Calculated properties

| formula | symmetry | system | method | remark | result |
|---|---|---|---|---|---|
| tetragonal Sr₄Mn₃O₈Cl₂ | #139 | - | HSE06 | - | clamped-ion dielectric permittivity ε(∞) 4.70; n 2.17; double refraction 0.081; sub-gap reflectivity R 0.136; optical polarizability 31.8 Å³ per formula unit |
| orthorhombic Fe₂TiO₅ | #63 | T = 300 K | r2SCAN+U | - | frequency at 50% cumulative lattice thermal conductivity for 100 nm grains 100 1/cm; frequency at 90% cumulative lattice thermal conductivity for 100 nm grains 292 1/cm |
| cubic La₃Sb₅O₁₂ | #217 | - | r²SCAN | - | 1D u_rms(La) at 0 K 0.035 Å; 1D u_rms(Sb) at 0 K 0.036 Å; 1D u_rms(O) at 0 K 0.061 Å |
| monoclinic KAlF₄ | #11 | p-type conduction | r2SCAN + spin-orbit coupling | The holes are so heavy that they may hop rather than move in bands, which the calculation assumes | S (300 K, doping 1e+18 cm⁻³) 807 μV K⁻¹; S (300 K, doping 1e+19 cm⁻³) 608 μV K⁻¹; S (300 K, doping 1e+20 cm⁻³) 410 μV K⁻¹; S (300 K, doping 1e+21 cm⁻³) 212 μV K⁻¹ |
| trigonal SrAl₂Si₂ | #164 | - | r²SCAN | - | average second-order on-site IFC of Sr atoms 72 N/m; average second-order on-site IFC of Al atoms 114 N/m; average second-order on-site IFC of Si atoms 138 N/m |
| tetragonal ZnInGaSe₄ | #82 | T = 600 K | r2SCAN+rVV10 | - | phonon thermal conductivity along the a axis 3.0 W/(m K); lattice thermal conductivity along [010] 3.0 W/(m K); LTC along the c-axis 2.9 W/(m K) |
| hexagonal BaMnH₉ | #194 | - | r²SCAN | - | F_vib including zero-point energy at 50 K 175 meV/atom; F_vib including zero-point energy at 100 K 173 meV/atom; F_vib including zero-point energy at 200 K 167 meV/atom; F_vib including zero-point energy at 298 K 156 meV/atom; F_vib including zero-point energy at 600 K 102 meV/atom; F_vib including zero-point energy at 1000 K -9 meV/atom |
| monoclinic NdNbO₄ | - | - | r²SCAN | - | wavenumber ν̃ of the most intense IR line 603 1/cm; IR intensity of the most intense mode 1647 km/mol; total integrated IR intensity 6504 km/mol; highest polar longitudinal optical phonon frequency 837 1/cm |
| orthorhombic MgCuP | #62 | n-type carriers | r2SCAN + spin-orbit coupling | The undoped crystal's own electrons and holes change the coefficient by 10 μV/K or more up to 10¹⁸ per cm³ at 300 K, up to 10¹⁹ at 600 K and up to 10²⁰ at 900 K, and the second set's often at heavier doping and lower temperature too. Those values hang on the gap, and on giving electrons and holes the same relaxation time. r2SCAN usually makes a gap too narrow. HSE06 gives these bands a gap of 0.50 eV | S (300 K, doping 1e+18 cm⁻³) -340 μV K⁻¹; S (300 K, doping 1e+19 cm⁻³) -225 μV K⁻¹; S (300 K, doping 1e+20 cm⁻³) -75 μV K⁻¹ |
| BaTh(PO4)2 | C2/c | at 600 K | r²SCAN | - | median phonon MFP for thermal transport 3.1 nm; median vg (heat carriers) 2.0 km/s; median relaxation time τ of the heat carriers 1.7 ps |
| Ba2LuRuO6 | Fm-3m | - | r2SCAN and HSE06 | - | highest polar longitudinal optical phonon frequency 715 1/cm |
| orthorhombic BaTiSeS₂ | #20 | - | r²SCAN | has imaginary modes; without LO-TO splitting | highest optical phonon frequency at Γ 441 1/cm |
| orthorhombic Li₃FeF₆ | - | - | r2SCAN+U and HSE06 | - | highest thickness-shear piezoelectric coupling K² 1.0 %; maximum effective transverse piezoelectric stress constant of a clamped thin film 0.18 C/m²; (e31,f²/ε)_max 0.38 GPa |
| AgMg2AlSe4 | I-42m | - | r2SCAN+rVV10 and r2SCAN | - | maximum longitudinal piezoelectric coefficient e33* 0.25 C/m²; maximum longitudinal piezoelectric coefficient d33* 5.1 pC/N; max. shear d coefficient 9.9 pC/N; magnitude of the hydrostatic piezoelectric coefficient dh 0.0 pC/N; maximum g33 over all directions 76.8 mV m/N; maximum k_t² 1.1 % |
| tetragonal Ti₂FePtSb₂ | #122 | - | r2SCAN + spin-orbit coupling | The undoped crystal's own electrons and holes change the coefficient by 10 μV/K or more up to 10¹⁹ per cm³ at 900 K, and the second set's often at heavier doping and lower temperature too. Those values hang on the gap, and on giving electrons and holes the same relaxation time. HSE06 gives these bands a gap of 1.55 eV | intrinsic a-axis conductivity normalised by the relaxation time τ at 600 K 0.00079 ×10¹⁸ per Ω m s; intrinsic a-axis conductivity normalised by the relaxation time τ at 900 K 0.039 ×10¹⁸ per Ω m s; intrinsic σ/τ along c at 600 K 0.00054 ×10¹⁸ per Ω m s; intrinsic σ/τ along c at 900 K 0.022 ×10¹⁸ per Ω m s |
| ScFe6Ga6 | Immm | - | r²SCAN | - | phonon cutoff frequency 322 1/cm; average phonon frequency 193 1/cm; Debye characteristic temperature from the first moment of the phonon spectrum 370 K; maximum phonon gap 0 1/cm; zero-point energy (ZPE) 35.9 meV/atom; cv at 298 K 0.375 J/(g K) |